{"formula": "tetragonal ZrHfSr2O6", "sg": "No. 124", "case": "+1.5% biaxial strain in the (001) plane", "xc": "DFT-PBE", "strain energy [meV atom⁻¹]": 5.187, "average in-plane normal stress (+ tensile, − compressive) [GPa]": 4.022}
{"formula": "rhombohedral Pb4S3Se", "sg": "No. 166", "case": "-3% biaxial strain in the (0001) plane", "xc": "MACE-MPA-0 (machine-learned potential)", "strain energy [meV atom⁻¹]": 10.49, "average in-plane normal stress (+ tensile, − compressive) [GPa]": -2.022}
{"formula": "rock-salt ZnO", "sg": "Fm-3m", "case": "+4.5% biaxial strain in the (001) plane, other dimensions held", "xc": "rigid-ion Morse (force field)", "strain energy [meV atom⁻¹]": 41.26, "average in-plane normal stress (+ tensile, − compressive) [GPa]": 13.88}
{"formula": "cubic AuLi2Ge", "sg": "No. 216", "case": "+1.6% uniaxial strain along [001], other dimensions held", "xc": "PET-OMAD-S (machine-learned potential)", "strain energy [meV atom⁻¹]": 0.936, "uniaxial tensile stress (negative in compression) [GPa]": 1.261}
{"formula": "tiemannite (HgSe)", "case": "-0.75% biaxial strain in the (001) plane", "xc": "DFT-PBEsol", "strain energy [meV atom⁻¹]": 0.368, "average in-plane normal stress (+ tensile, − compressive) [GPa]": -0.277}
{"formula": "GeSiN2O", "sg": "P21", "case": "+1.5% biaxial strain in the (100) plane", "xc": "DFT-PBEsol", "remark": "doubtful: it includes the strain energy of another functional's geometry", "strain energy [meV atom⁻¹]": 5.795}
{"formula": "rhombohedral AlHf5SiC3", "sg": "No. 160", "case": "-1% biaxial strain in the (0001) plane", "xc": "SevenNet-0 (machine-learned potential)", "strain energy [meV atom⁻¹]": 2.347, "average in-plane normal stress (+ tensile, − compressive) [GPa]": -2.426}
{"formula": "As", "case": "atomically thin sheet, +2% biaxial strain in its plane", "xc": "PBE+D3", "remark": "doubtful", "strain energy [meV atom⁻¹]": 6.682}
{"formula": "ST12 Ge", "case": "+1.5% uniaxial strain along [110]", "xc": "DFT-PBE", "strain energy [meV atom⁻¹]": 1.420, "uniaxial tensile stress (negative in compression) [GPa]": 1.411}
{"formula": "rhombohedral AlInCo4Fe2", "sg": "No. 166", "case": "+3.6% biaxial strain in the (0001) plane", "xc": "SevenNet-l3i5 (machine-learned potential)", "strain energy [meV atom⁻¹]": 33.58, "average in-plane normal stress (+ tensile, − compressive) [GPa]": 11.41}
{"formula": "monoclinic AlGa5P5As", "sg": "No. 8", "case": "+1% biaxial strain in the (001) plane", "xc": "GFN1-xTB (tight binding)", "strain energy [meV atom⁻¹]": 1.508, "average in-plane normal stress (+ tensile, − compressive) [GPa]": 1.030}
{"formula": "orthorhombic K2SbNbO6", "sg": "No. 25", "case": "-1% biaxial strain in the (100) plane", "xc": "PET-OMat-S (machine-learned potential)", "strain energy [meV atom⁻¹]": 2.702, "average in-plane normal stress (+ tensile, − compressive) [GPa]": -3.376}